Q: What does r2SCAN meta-GGA give for polar o-ZrO<sub>2</sub> with 3.12% of the cations replaced by Mg and 1.56% of the O sites left vacant as compensation ((111) film at -1% biaxial strain, one quasi-random Zr31MgO63 cell, uniform polarization reversal with oxygen crossing the cation planes, through Pbcm) (remark: the same calculation in r2SCAN+rVV10 missed its lab check; real films switch at far lower fields)?
A: The intrinsic coercive field from the maximum slope of the switching path, forward is 14.2 MV/cm and the intrinsic switching field from the maximum slope of the energy path, backward is 14.2 MV/cm.

Q: What does optB88-vdW//rev-vdW-DF2 give for the reaction Si3H8* + Cl* → SiH3SiH2SiH2* + HCl* on Sc/Si-terminated ScSi(010) (axes c < a < b) (remark: the same calculation in rev-vdW-DF2 missed its lab check; the program warned about an electronic state; freeing the products takes more than this barrier; only an estimate, as no saddle converged; a reactant or product has no intact minimum)?
A: The E<sub>a</sub> relative to separately adsorbed reactants is 2.21 eV.

Task: estimate the rev-vdW-DF2 result for *Si<sub>2</sub>H<sub>6</sub> → *SiH<sub>3</sub>SiH<sub>2</sub> + *H on t-MoSi<sub>2</sub>(112) (tetragonal phase, Si-terminated) (remark: this method missed its lab check).
Answer: E<sub>a</sub> from the adsorbed reactant 0.42 eV and transition-state energy relative to the gas-phase reactant 0.03 eV

Q: What does r2SCAN+rVV10 give for the 5-cation-layer α-Ga<sub>2</sub>O<sub>3</sub>(0001) slab (corundum, R-3c) in vacuum (indexed on a 5.0 × 5.0 × 13.4 Å cell, bare) (remark: not checked against measurements)?
A: The mean bond distance from surface O to its 3 nearest-neighbor cations is 1.89 Å and the average Bader charge of 3-fold coordinated surface O is -1.26 e.